When the transition state for gas-phase ligand exchange between SnH₃Cl and BH₃ to give SnH₄ and BH₂Cl (S = 0 pathway) is calculated with ωB97X-D3(BJ), the distance between the Sn and Cl atoms of the bond being broken is 2.55 Å, the Mayer bond order (MBO) of the Sn–Cl bond being broken is 0.50, the distance between the B and H atoms of the bond being broken is 1.23 Å, the Mayer bond order (MBO) of the B–H bond being broken is 0.80, the length of the forming Sn–H bond is 2.27 Å and the Mayer bond order (MBO) of the Sn–H bond being formed is 0.16.